Simulation summary

## SnS$_2$ (stannic sulfide) (R$\bar{3}$m, #166), substitutional Y impurity at the Sn site (YSn) (site 1 of 2), 1 in 12
DFT-PBEsol results
remark: doubtful
M$_{tot}$ per cell: 0.000 μ_B
largest atomic spin magnetic moment: 0.000 μ_B

## Fe$_2$PtNi (I4/mmm, #139), substitutional Ru impurity at the Fe site (RuFe), 1 in 16
DFT-r2SCAN results
remark: doubtful
M$_{tot}$ per cell: 55.27 μ_B

## tetragonal barium molybdate(VI), substitutional Sn impurity at the Mo site (SnMo), 1 in 8
AM05 results
M$_{tot}$ per cell: 2.001 μ_B
largest atomic spin magnetic moment: 0.334 μ_B

## Cs$_2$NaTlF$_6$ (Fm$\bar{3}$m, #225), substitutional O impurity at the F site (OF), 4.17% O
SCAN results
M$_{tot}$ per cell: 1 μ_B
largest atomic spin magnetic moment: 0.795 μ_B

## wurtzite BeO (P63mc), In substituting for Be, 1 in 18
DFT (LDA) results
remark: doubtful
M$_{tot}$ per cell: 0.250 μ_B
largest atomic spin magnetic moment: 0.055 μ_B

## Li$_2$MgBr$_4$ (Cmmm, #65), substitutional Bi impurity at the Mg site (BiMg), 1 in 8
DFT-r2SCAN results
M$_{tot}$ per cell: 1 μ_B

## In$_4$AlN$_5$ (Cm, #8), neutral In vacancy (VIn) (site 2 of 4), 30-atom cell
DFT-PBEsol results
M$_{tot}$ per cell: 3 μ_B
largest atomic spin magnetic moment: 0.549 μ_B

## Pb$_5$SnS$_3$Se$_3$ (P3m1, #156), substitutional N impurity at the S site (NS) (site 1 of 3), 1 in 9
r2SCAN+rVV10 results
remark: doubtful
M$_{tot}$ per cell: 0.500 μ_B
largest atomic spin magnetic moment: 0.063 μ_B

## Al$_4$PAs$_3$ (Pmn2$_1$, #31), substitutional Ti impurity at the Al site (TiAl) (site 3 of 4), 1 in 16
r2SCAN+D3(BJ)-ATM results
M$_{tot}$ per cell: 1 μ_B
largest atomic spin magnetic moment: 0.827 μ_B

## high-pressure δ-divanadium pentoxide, substitutional C impurity at the O site (C$_{\mathrm{O}}$) (site 1 of 3), 5% C
PBEsol+U results
M$_{tot}$ per cell: 2 μ_B
largest atomic spin magnetic moment: 0.922 μ_B

## FeGa$_3$ (iron trigallide) (P4$_2$/mnm, #136), substitutional Mg impurity at the Ga site (MgGa) (3-fold site), 1 in 24
DFT-r2SCAN results
remark: doubtful
M$_{tot}$ per cell: 1 μ_B
largest atomic spin magnetic moment: 1.041 μ_B

## w-aluminium nitride, substitutional Ir impurity at the Al site (IrAl), 1 in 24
DFT-r2SCAN results
M$_{tot}$ per cell: 2 μ_B